First-principles data

monoclinic HfO2 (P2_1/c, monoclinic), tungsten-on-hafnium substitution adjacent to a calcium-on-hafnium substitution, charge +1, spin 1/2, about C1 symmetry, nucleus: O with 3 Hf at 2.04 to 2.16 Å, 2.61 Å from the atom with the most spin / r²SCAN on HSE06 geometries (remark: this charge is never the stable one; in a test radical the isotropic part was over 25% off the all-electron value) / isotropic part of the ¹⁷O hyperfine tensor: -21.5 MHz / ¹⁷O dipolar hyperfine coupling T (A∥ = a_iso + 2T): -20.1 MHz
monoclinic ZrO2 (P2_1/c, monoclinic), yttrium-on-zirconium substitution adjacent to a niobium-on-zirconium substitution, charge +1, spin 1/2, about C1 symmetry, nucleus: O with 3 Zr at 2.03 to 2.17 Å, 2.77 Å from the atom with the most spin / r²SCAN on HSE06 geometries (remark: in a test radical the isotropic part was over 25% off the all-electron value) / isotropic part of the ¹⁷O hyperfine tensor: -13.1 MHz / ¹⁷O dipolar hyperfine coupling T (A∥ = a_iso + 2T): -12.4 MHz
alpha-Al2O3, zirconium-on-aluminum substitution adjacent to a calcium-on-aluminum substitution, charge +2, spin 1, about C1 symmetry, nucleus: O with 3 Al at 1.86 to 1.93 Å, 1 Ca at 2.14 Å and 1 O at 2.14 Å, 2.14 Å from the atom with the most spin / HSE06 / isotropic part of the ¹⁷O hyperfine tensor: -33.4 MHz / ¹⁷O dipolar hyperfine coupling T (A∥ = a_iso + 2T): -34.1 MHz / nuclear quadrupole coupling constant of ¹⁷O: -6.28 MHz / electric field gradient asymmetry parameter: 0.27 / integrated spin magnetization in the atom's Voronoi volume: 0.407 electrons / local s-channel spin population (PAW-sphere projection): 0.011 electrons